Calculated properties

* Si DB with three C nearest neighbours near the interface of SiO₂/4H-SiC, polar faces, 0.8 Å into the 4H-SiC from interface 1, the Si face, (0001), of 4H-SiC against SiO2, total charge 0, reaction: Si• + H2S → Si-SH + H: HSE06 (remark: one path at one site in one model; not checked against measurements) reaction energy 1.59 eV
* hexagonal hafnium [P6₃/mmc, no. 194], in tension along [10-10], other stresses relaxed: r²SCAN (remark: past the first instability in r2SCAN) lateral strain normal to both the tensile axis and [-12-10] at 22.5% elongation -10.0 %, lateral strain normal to both the tensile axis and [-12-10] at 25% elongation -11.5 %, lateral strain normal to both the tensile axis and [-12-10] at 27.5% elongation -13.1 %
* bilayer of GaSe-type Ga2SeTe (Se-Ga-Ga-Te from the bottom) on ZrSe2 in AbC AbbA stacking, sites lettered from the bottom, anions in capitals, strained to a common lattice: rev-vdW-DF2 (remark: not checked against measurements; rough, as the gap is nearly or fully closed; sensitive to the choice of valence shells) distance from the top atomic plane of the lower layer to the bottom atomic plane of the upper layer 3.021 angstrom
* Ta diffusion along the (11-23)[1-100] symmetric tilt grain boundary in hcp Ru: PBEsol (remark: the same calculation in r2SCAN missed its lab check) diffusion barrier of the Ta_RuV_Ru pair along [1-100] 1.97 eV, diffusion barrier of the Ta_RuV_Ru pair along [11-2-2] 1.97 eV